Computed values

## α-cristobalite SiO2(101) with 4.9 single silanols per nm², band of the O-H stretch of weakly hydrogen-bonded OH bonded to Si (the lower in wavenumber of 2 such; one mode per cell) at the reacting site before the step In-O-H* + HfCl4 → In-O-HfCl3* + HCl (earlier: InMe3 binds at O-H and loses Me as CH4, then H2O replaces the grafted group's Me with OH, releasing CH4 (twice)), 1.6 nm² cell
DFT-PBEsol results
remark: such values missed their lab check in r2SCAN+rVV10
ν̃_harm: 3491 cm-1